Computed values

| formula | space group | case | theory | remark | result | expt. |
|---|---|---|---|---|---|---|
| La1 O8 V2 Y1 | I-4 | under biaxial strain of -1% in the (100) plane | GGA-PBEsol | without LO-TO splitting | ω<sub>max</sub>(Γ) 838 cm^-1 | - |
| Se1 Te1 Zn2 | I-42d | - | r2SCAN+D4 | - | theoretical E<sub>g</sub> (direct) 1.740 eV | ZnSe0.5Te0.5 (alloy, F-43m): band gap = 2.3 eV |
| C1 Ge1 Sn10 | P3m1 | - | GGA-PBEsol | - | Debye temperature from elastic wave velocities 198.2 K | - |
| Ag1 Ge2 La2 Pd1 | P-6m2 | - | MACE-MPA-0 (machine-learned potential) | - | polycrystalline shear modulus in the Voigt-Reuss-Hill approximation 25.94 GPa; modulus of elasticity (Hill average) 68.67 GPa; elastic stiffness coefficient c<sub>11</sub> 127.3 GPa; elastic stiffness coefficient c<sub>12</sub> 67.85 GPa; elastic stiffness coefficient c<sub>13</sub> 45.56 GPa; elastic stiffness coefficient c<sub>33</sub> 63.68 GPa | - |
| Hg3 Te4 Zn1 | I-42m | - | HSE | - | theoretical band gap 0.41 eV | - |
| Ag2 Hg1 S2 Sn1 Te2 | Fmm2 | - | HSE | - | theoretical band gap 0.38 eV | - |
| dibarium pyrophosphate | C2/m | - | GGA-PBEsol | - | theoretical E<sub>g</sub> (direct) 5.050 eV | - |
| Br4 Ge1 K2 | C2/m | - | PET-MAD-S 1.6 (machine-learned potential) | - | lowest zone-centre optic mode frequency (negative when imaginary) -67.37 cm^-1 | - |